Simulation summary

TaZn2Ga intermetallic [#123] by DFT (r2SCAN) => mean atomic volume 14.8 Å3/atom